Computed values

Fe2Ni7 (P-31m) by OFR2 => D(E) averaged from about 0.2 eV below to about 0.2 eV above EF 0.897 states/eV per atom, near-EF spin polarization -66.61 %, maximum atom-resolved spin moment 2.706 μB
Co2PtCu4 (Imm2) by GGA-PBEsol => D(E) averaged from about 0.2 eV below to about 0.2 eV above EF 0.905 states/eV per atom, near-EF spin polarization -60.22 %, maximum atom-resolved spin moment 1.655 μB
Pd2Ni3GeSi3 (Amm2), +3.6% shear strain between [010] and [100] by GGA-PBEsol => D(E) averaged from about 0.2 eV below to about 0.2 eV above EF 0.338 states/eV per atom, strain energy 3.142 meV per atom, shear stress σs 2.081 GPa
NpRh2Ge2 (I4/mmm), +3% uniaxial strain along [001] by DFT-LDA => D(E) averaged from about 0.2 eV below to about 0.2 eV above EF 2.036 states/eV per atom, near-EF spin polarization 76.72 %, maximum atom-resolved spin moment 3.553 μB, strain energy 8.070 meV per atom, uniaxial tensile stress (negative in compression) 5.292 GPa
B4PNSb2 (Pmm2) by HSE => D(E) averaged from about 0.2 eV below to about 0.2 eV above EF 0.023 states/eV per atom
TiNb4 (I4/m), at 3 GPa by r²SCAN => D(E) averaged from about 0.2 eV below to about 0.2 eV above EF 1.465 states/eV per atom
Sc3AuGa3Ge2 (P-62m) by WC => D(E) averaged from about 0.2 eV below to about 0.2 eV above EF 0.543 states/eV per atom
Hf2RuPt3Si4 (P-4m2), at 15 GPa by r²SCAN => D(E) averaged from about 0.2 eV below to about 0.2 eV above EF 0.308 states/eV per atom
ordered Mg0.5Zn0.5Se (P4/mmm) by WC => D(E) averaged from about 0.2 eV below to about 0.2 eV above EF 0.265 states/eV per atom, ⟨vF⟩ 2.914 10⁵ m/s, G_VRH 42.86 GPa, VRH Young's modulus 107.9 GPa, elastic tensor component C11 132.3 GPa, elastic tensor component C12 48.33 GPa
ZrTaHf6 (Amm2) by r2SCAN+SOC => D(E) averaged from about 0.2 eV below to about 0.2 eV above EF 0.885 states/eV per atom
Ti2SbBi (R-3m) by HSE => D(E) averaged from about 0.2 eV below to about 0.2 eV above EF 0.615 states/eV per atom, ⟨vF⟩ 3.275 10⁵ m/s
ordered Sr0.5Ca0.5As2 (C2/m) by GGA-PBEsol => D(E) averaged from about 0.2 eV below to about 0.2 eV above EF 0.378 states/eV per atom
TaNi2B4 (Immm), at 4.5 GPa by SOGGA => D(E) averaged from about 0.2 eV below to about 0.2 eV above EF 0.383 states/eV per atom
Sc2Ni4AlSi3 (P-4m2), on the lattice of Y2Ni4AlSi3 by PBEsol+SOC => D(E) averaged from about 0.2 eV below to about 0.2 eV above EF 0.578 states/eV per atom
GeSe (P63/mmc) by vdW-DF-cx => D(E) averaged from about 0.2 eV below to about 0.2 eV above EF 0.122 states/eV per atom
NpAsTe (P4/nmm) by DFT-LDA => D(E) averaged from about 0.2 eV below to about 0.2 eV above EF 2.898 states/eV per atom, near-EF spin polarization 92.40 %, maximum atom-resolved spin moment 3.332 μB